DFT results

crystal, symmetry, functional, result
TiNbNi₁₄, "P4/mmm, #123", r²SCAN, mean net atomic charge of Ti from Bader analysis 1.47 e; mean net atomic charge of Nb from Bader analysis 1.26 e; mean net atomic charge of Ni from Bader analysis -0.20 e
PdSnTe₃, "P2₁/m, #11", r2SCAN+rVV10, mean net atomic charge of Pd from Bader analysis -0.13 e; mean net atomic charge of Sn from Bader analysis 0.66 e; mean net atomic charge of Te from Bader analysis -0.18 e